## LiMg4InSi in P4/mmm
r2SCAN meta-GGA results
ρ: 2.83 g cm⁻³
energy relative to competing phases: 44 meV per atom
cohesive energy (E_coh): 2.38 eV per atom
density of states at the Fermi level: 0.20 per eV per atom